Simulation summary

1. Na2Li2PbSb2, (10-11)-cut slab, about 8 Å thick, orientation given in the ordered crystal's axes, with indium in place of the outermost lithium: HSE computed lowest direct bandgap 1.120 eV
2. InSnBr3 (R-3, rhombohedral), (10-10)-oriented surface, d_slab = 4.5 Å: GGA-PBEsol computed lowest direct bandgap 2.834 eV
3. GeBi2Se4 (R-3m, rhombohedral), 2D sheet, N = 2 layers: r²SCAN computed lowest direct bandgap 0.804 eV
4. Ag2HgSiSe3Te (Cm), (010) surface, 12.5 Å film: HISS+SOC computed lowest direct bandgap 1.915 eV